Compound, Case, Method, Remark, log10 of the uptake rate ratio of Ru(0001) to SiOCH at 150 °C
"bare Ru(0001) versus methylated amorphous SiO2 (a model of SiOCH), with 2.8 Si-CH3 and 1.4 OH per nm²", "initial uptake of tricarbonyl(trimethylenemethane)ruthenium after the inhibitor bis(dimethylamino)dimethylsilane (100 Pa; a layer with a one-molecule gap in each cell wherever it stays, which leaves SiOCH with none), precursor at 10 Pa", transition-state theory on rev-vdW-DF2//r²SCAN+rVV10 (no better than guessing on published processes), "this method missed its lab check on sticking probabilities; first steps on ideal surfaces, not a film's selectivity; one patch of a glass that a learned potential made; the slab may have a lower form; this approach missed its lab check on selectivity; uptake on Ru(0001) may be too high; uptake on SiOCH may be too low", 11.3